{"formula": "Na3LaO3", "sg": "Pm-3m", "xc": "r2SCAN", "ε∞ (r2SCAN)": 3.37}
{"formula": "Pr2Rh2Cu", "sg": "Cmce", "case": "(131) surface", "xc": "r2SCAN", "vacuum work function [eV]": 3.22}
{"formula": "AgInSiTe4", "sg": "I-4", "xc": "r2SCAN+rVV10", "theoretical density [g/cm³]": 5.46, "energy relative to competing phases [meV/atom]": 20, "E_coh [eV atom⁻¹]": 3.17}
{"formula": "Cu2CdSiSeS3", "sg": "Pmn21", "case": "temperature: 600, bands: hse06, carriers: electrons, doping: 19", "xc": "r2SCAN's bands fitted to HSE06's (with spin-orbit coupling)", "electronic band gap used (HSE06 hybrid functional, spin-orbit effects included) [eV]": 2.07}
{"formula": "rhombohedral LaAlO3", "sg": "R-3c, rhombohedral", "case": "gap: HSE06, wavelength: 589, thickness: 500", "xc": "r2SCAN with independent particles and HSE06's gap, where absorption reaches 1 per μm", "remark": "0.44 eV above the gap", "photon energy at α = 1 × 10⁴ cm⁻¹ [eV]": 5.92}
{"formula": "Bi2O2S", "sg": "I4/mmm", "xc": "r2SCAN", "cell volume per atom [Å^3/atom]": 17.7}
{"formula": "Gd3CuO6", "sg": "P-1", "xc": "HSE06", "theoretical smallest direct gap [eV]": 2.55, "theoretical SOC-corrected band gap [eV]": 2.23, "theoretical density [g/cm³]": 7.82, "energy relative to competing phases [meV/atom]": 41}
{"formula": "MgSc2O4", "sg": "Fd-3m, cubic", "xc": "r2SCAN+rVV10", "ΔEf [eV atom⁻¹]": -3.61}